monoclinic Cu$_{2}$SiTe$_{3}$ (space group Cc, no. 9) / r2SCAN+rVV10 / rms displacement along one axis at 298 K (Cu): 0.125 Å / rms displacement along one axis at 298 K (Si): 0.100 Å / rms displacement along one axis at 298 K (Te): 0.101 Å
monoclinic strontium vanadium oxide SrVO$_{3}$ (space group P2$_{1}$/m, no. 11) / r2SCAN+U / rms displacement along one axis at 298 K (Sr): 0.091 Å / rms displacement along one axis at 298 K (V): 0.076 Å / rms displacement along one axis at 298 K (O): 0.098 Å
rhombohedral sodium strontium palladium oxide NaSr$_{3}$PdO$_{6}$ (space group R$\bar{3}$c, no. 167) / r²SCAN / rms displacement along one axis at 298 K (Na): 0.095 Å / rms displacement along one axis at 298 K (Sr): 0.078 Å / rms displacement along one axis at 298 K (Pd): 0.059 Å / rms displacement along one axis at 298 K (O): 0.084 Å
monoclinic SbSe$_{2}$ (space group C2/m, no. 12) / r2SCAN+rVV10 / rms displacement along one axis at 298 K (Sb): 0.142 Å / rms displacement along one axis at 298 K (Se): 0.127 Å
KNO$_{3}$ phase IV (space group Pnma, no. 62) / r²SCAN / rms displacement along one axis at 298 K (K): 0.146 Å / rms displacement along one axis at 298 K (N): 0.133 Å / rms displacement along one axis at 298 K (O): 0.164 Å
Mg4TiN4 (space group P-1) / r²SCAN / rms displacement along one axis at 298 K (Mg): 0.073 Å / rms displacement along one axis at 298 K (Ti): 0.056 Å / rms displacement along one axis at 298 K (N): 0.072 Å
tetragonal hafnium germanide Hf$_{3}$Ge$_{2}$ (space group P4/mbm, no. 127) / r²SCAN / rms displacement along one axis at 298 K (Hf): 0.063 Å / rms displacement along one axis at 298 K (Ge): 0.063 Å
monoclinic magnesium palladium oxide Mg$_{2}$Pd$_{3}$O$_{8}$ (space group C2/m, no. 12) / r²SCAN / rms displacement along one axis at 298 K (Mg): 0.080 Å / rms displacement along one axis at 298 K (Pd): 0.060 Å / rms displacement along one axis at 298 K (O): 0.078 Å
orthorhombic Fe-Ga compound Fe$_{5}$Ga (space group Cmmm, no. 65) / r²SCAN / rms displacement along one axis at 298 K (Fe): 0.072 Å / rms displacement along one axis at 298 K (Ga): 0.076 Å
PrV2O6(IO3) (space group Pbcm) / r²SCAN / rms displacement along one axis at 298 K (Pr): 0.076 Å / rms displacement along one axis at 298 K (V): 0.074 Å / rms displacement along one axis at 298 K (I): 0.080 Å / rms displacement along one axis at 298 K (O): 0.110 Å
Y$_{3}$Sc$_{2}$Ga$_{3}$O$_{12}$ garnet / r²SCAN / rms displacement along one axis at 298 K (Y): 0.066 Å / rms displacement along one axis at 298 K (Sc): 0.063 Å / rms displacement along one axis at 298 K (Ga): 0.063 Å / rms displacement along one axis at 298 K (O): 0.074 Å
orthorhombic BiNbO$_{4}$ / r²SCAN / rms displacement along one axis at 298 K (Bi): 0.087 Å / rms displacement along one axis at 298 K (Nb): 0.068 Å / rms displacement along one axis at 298 K (O): 0.100 Å
monoclinic gallium aluminum nitride GaAl$_{2}$N$_{3}$ (space group Cc, no. 9) / r²SCAN / rms displacement along one axis at 298 K (Ga): 0.057 Å / rms displacement along one axis at 298 K (Al): 0.056 Å / rms displacement along one axis at 298 K (N): 0.060 Å
C15 ZrMo2 (space group Fd-3m) / r²SCAN / rms displacement along one axis at 298 K (Zr): 0.067 Å / rms displacement along one axis at 298 K (Mo): 0.063 Å
rock salt RbCl / r2SCAN+rVV10 / rms displacement along one axis at 298 K (Rb): 0.163 Å / rms displacement along one axis at 298 K (Cl): 0.167 Å
trigonal BiGeTe$_{3}$ (space group P$\bar{3}$1m, no. 162) / r2SCAN+rVV10 / rms displacement along one axis at 298 K (Bi): 0.141 Å / rms displacement along one axis at 298 K (Ge): 0.126 Å / rms displacement along one axis at 298 K (Te): 0.134 Å
orthorhombic barium calcium gallium oxide BaCaGa$_{4}$O$_{8}$ (space group Imm2, no. 44) / r²SCAN / rms displacement along one axis at 298 K (Ba): 0.100 Å / rms displacement along one axis at 298 K (Ca): 0.088 Å / rms displacement along one axis at 298 K (Ga): 0.076 Å / rms displacement along one axis at 298 K (O): 0.099 Å
stannite Cu2CoSiS4 / r²SCAN / rms displacement along one axis at 298 K (Cu): 0.113 Å / rms displacement along one axis at 298 K (Co): 0.094 Å / rms displacement along one axis at 298 K (Si): 0.081 Å / rms displacement along one axis at 298 K (S): 0.087 Å
tetragonal barium zirconium oxide Ba$_{4}$Zr$_{3}$O$_{10}$ (space group I4/mmm, no. 139) / r²SCAN / rms displacement along one axis at 298 K (Ba): 0.086 Å / rms displacement along one axis at 298 K (Zr): 0.057 Å / rms displacement along one axis at 298 K (O): 0.105 Å
monoclinic potassium technetium iodide K$_{2}$TcI$_{6}$ (space group P2$_{1}$/c, no. 14) / r2SCAN+rVV10 / rms displacement along one axis at 298 K (K): 0.218 Å / rms displacement along one axis at 298 K (Tc): 0.151 Å / rms displacement along one axis at 298 K (I): 0.181 Å
monoclinic calcium yttrium bismuth selenide CaYBiSe$_{4}$ (space group P2/m, no. 10) / r2SCAN+rVV10 / rms displacement along one axis at 298 K (Ca): 0.103 Å / rms displacement along one axis at 298 K (Y): 0.092 Å / rms displacement along one axis at 298 K (Bi): 0.105 Å / rms displacement along one axis at 298 K (Se): 0.098 Å
Ag2SiSe3 (space group P21/c) / r²SCAN / rms displacement along one axis at 298 K (Ag): 0.190 Å / rms displacement along one axis at 298 K (Si): 0.115 Å / rms displacement along one axis at 298 K (Se): 0.131 Å
monoclinic BaSrHfZrO$_{6}$ (space group P2$_{1}$, no. 4) / r²SCAN / rms displacement along one axis at 298 K (Ba): 0.079 Å / rms displacement along one axis at 298 K (Sr): 0.101 Å / rms displacement along one axis at 298 K (Hf): 0.055 Å / rms displacement along one axis at 298 K (Zr): 0.057 Å / rms displacement along one axis at 298 K (O): 0.099 Å
monoclinic lithium phosphide LiP (space group P2$_{1}$/c, no. 14) / r²SCAN / rms displacement along one axis at 298 K (Li): 0.150 Å / rms displacement along one axis at 298 K (P): 0.100 Å
monoclinic barium magnesium titanium nitride BaMg$_{3}$TiN$_{4}$ (space group Cm, no. 8) / r²SCAN / rms displacement along one axis at 298 K (Ba): 0.082 Å / rms displacement along one axis at 298 K (Mg): 0.074 Å / rms displacement along one axis at 298 K (Ti): 0.060 Å / rms displacement along one axis at 298 K (N): 0.076 Å
Zn3BeTe4 (space group P-43m) / r2SCAN+rVV10 / rms displacement along one axis at 298 K (Zn): 0.116 Å / rms displacement along one axis at 298 K (Be): 0.114 Å / rms displacement along one axis at 298 K (Te): 0.099 Å
K4MnBr6 (space group R-3c) / r2SCAN+U+rVV10 / rms displacement along one axis at 298 K (K): 0.170 Å / rms displacement along one axis at 298 K (Mn): 0.131 Å / rms displacement along one axis at 298 K (Br): 0.149 Å
monoclinic calcium magnesium gallium nitride CaMg$_{2}$Ga$_{2}$N$_{4}$ (space group Cm, no. 8) / r²SCAN / rms displacement along one axis at 298 K (Ca): 0.089 Å / rms displacement along one axis at 298 K (Mg): 0.074 Å / rms displacement along one axis at 298 K (Ga): 0.064 Å / rms displacement along one axis at 298 K (N): 0.075 Å
Ba2InGaO5 (space group Imma) / r²SCAN / rms displacement along one axis at 298 K (Ba): 0.085 Å / rms displacement along one axis at 298 K (In): 0.070 Å / rms displacement along one axis at 298 K (Ga): 0.068 Å / rms displacement along one axis at 298 K (O): 0.106 Å
Cs2NaAsO4 (space group P21/m) / r²SCAN / rms displacement along one axis at 298 K (Cs): 0.138 Å / rms displacement along one axis at 298 K (Na): 0.123 Å / rms displacement along one axis at 298 K (As): 0.098 Å / rms displacement along one axis at 298 K (O): 0.139 Å
tetragonal Y-Ag compound YAg$_{2}$ (space group I4/mmm, no. 139) / r²SCAN / rms displacement along one axis at 298 K (Y): 0.089 Å / rms displacement along one axis at 298 K (Ag): 0.109 Å
orthorhombic TaOF$_{3}$ (space group Cmcm, no. 63) / r2SCAN+rVV10 / rms displacement along one axis at 298 K (Ta): 0.071 Å / rms displacement along one axis at 298 K (O): 0.096 Å / rms displacement along one axis at 298 K (F): 0.121 Å